First-principles data

When vanadium sulfide (VS3) (space group P2_1/m) is calculated with Boltzmann equation in r²SCAN+rVV10 (remark: without scattering by spins), the maximum-to-minimum directional phonon thermal conductivity ratio at 300 K from vdW-corrected r²SCAN is 10.5, the lattice contribution to the thermal conductivity along the least conducting axis at 300 K, calculated by solving the BTE with the r²SCAN functional is 1.25 W/mK and the mean κ_lat at T = 300 K obtained by solving the phonon Boltzmann equation with r2SCAN force constants is 7.91 W/mK.

When AgCu2SbS4 (space group I-42m) is calculated with Boltzmann equation in r²SCAN+rVV10 (remark: without scattering by electrons), the maximum-to-minimum directional phonon thermal conductivity ratio at 300 K from vdW-corrected r²SCAN is 1.33, the lattice thermal conductivity along the least conductive direction at 300 K (dispersion-corrected r2SCAN) is 1.06 W/mK and the mean κ_lat at T = 300 K obtained by solving the phonon Boltzmann equation with r2SCAN force constants is 1.29 W/mK.